Computed values

a-HfSiO4 with a largely disordered CdHf overlayer, interfacial oxygen 7 nm⁻² was studied in r2SCAN (remark: a learned potential made the glass; this method failed its lab check), where its effective work function (EWF) equals 3.879 eV. In0.125Ga0.875N/GaN on Al0.125Ga0.875N(0001) was studied in HSE06+SOC (remark: this method failed a lab check: barrier for holes), where its band offset VBM(In0.125Ga0.875N) − VBM(GaN) equals 0.159 eV. MoS2(0001) [P6_3/mmc] covered by ScAl3(111) [Pm-3m] was studied in r²SCAN+rVV10 (remark: this method failed a lab check: work of separation), where its interface separation energy equals 0.44 J m-2. a-HfSiO4 with a Mn3Pt overlayer was studied in r2SCAN (remark: a learned potential made the glass; this method failed a lab check: effective work function on HfO₂), where its effective work function (EWF) equals 4.453 eV.